Compound & Space group & Functional & Remark & Energy of formation [eV/atom] \\
\hline
WPd$_3$Cu$_2$ & P4/mmm & rVV10 & - & -0.06 \\
Y$_3$InAg$_2$ & P$\bar{3}$m1 & PET-OMAD-S (machine-learned potential) & - & -0.42 \\
ordered Cs$_{1.5}$K$_{0.5}$S & P$\bar{4}$m2 & DFT (PBEsol) & - & -1.05 \\
NbTi3Si2Ge2 & Pm & DFT (PBEsol) & - & -0.69 \\
In$_6$SbAs$_5$ & Cm & optB86b-vdW & doubtful: it includes the strain energy of another functional's geometry & -0.04 \\
CsNaLiTaS4 & I-4 & PET-MAD-S 1.6 (machine-learned potential) & - & -1.43 \\
PbSnSTe & C2/m & DFT-LDA & - & -0.47 \\
ordered Zn$_{0.2}$Hg$_{0.8}$S$_{0.2}$Se$_{0.2}$Te$_{0.6}$ & Cm & WC & - & -0.24 \\
MgZn2Te3 & Pmn21 & DFT (r2SCAN) & - & -0.72 \\
ordered ZrSiTe$_{0.5}$Se$_{0.5}$ & P4mm & DFT-LDA & doubtful: it includes the strain energy of another functional's geometry & -1.00 \\
ZrAg$_5$ & Cmmm & PET-OMat-S (machine-learned potential) & - & 0.03 \\
Cs$_2$LaBiTe$_4$ & P2/m & PET-MAD-S 1.6 (machine-learned potential) & - & -1.27 \\